Computed values

WMn (R-3m) was studied in SCAN (remark: not the ground state), where its DOS within ~0.2 eV of E$_{F}$ equals 0.974 states/eV per atom, its ⟨v$_{F}$⟩ equals 4.534 10⁵ m/s, its spin polarization ratio near the Fermi energy equals -10.49 % and its max. atomic spin moment m$_{s}$ equals 2.415 μB. Within vdW-DF-C09, LiBiBr$_{4}$ (R-3m) is found to have a ΔH$_{f}$ of -1.11 eV/atom. Within PBE, Sn3GeSi2N8 (Pm) (+0.8% biaxial strain in the (010) plane) is found to have a cell volume per atom of 14.2 Å³/atom. Within MACE-MPA-0 (machine-learned potential), SnSi$_{2}$Ge$_{3}$ (I-4m2) is found to have a cell volume per atom of 23.9 Å³/atom. Cd$_{4}$NiO$_{5}$ (R-3m) was studied in r2SCAN, where its magnetic moment per atom equals 0.20 μB per atom. Within PBEsol, La$_{2}$YLuO$_{6}$ (P3m1) is found to have a cell volume per atom of 14.4 Å³/atom. Within MACE-MPA-0 (machine-learned potential), NaLiAl2Se4 (C2221) is found to have a cell volume per atom of 26.0 Å³/atom. TiPd$_{2}$Cd (P4/mmm) was studied in PBEsol (remark: without LO-TO splitting), where its maximum zone-center phonon frequency (no LO-TO splitting) equals 227 cm⁻¹. Within SCAN, Ga$_{3}$Sb$_{2}$As (Imm2) is found to have a calculated band gap E$_{g}$ of 0.00 eV. In experiments on unstrained Cd2Ta2O7 (Fd-3m), the band gap is 3.35 eV. Within WC, pyrochlore cadmium pyrotantalate (+3% uniaxial strain along [110], other dimensions held) is found to have a calculated band gap E$_{g}$ of 1.84 eV. TiVC (P3m1) was studied in r2SCAN, where its DOS within ~0.2 eV of E$_{F}$ equals 1.028 states/eV per atom and its ⟨v$_{F}$⟩ equals 2.314 10⁵ m/s. Within MACE-MPA-0 (machine-learned potential), K$_{2}$VNbO$_{6}$ (Pm) (remark: doubtful; without LO-TO splitting) is found to have a maximum zone-center phonon frequency (no LO-TO splitting) of 882 cm⁻¹.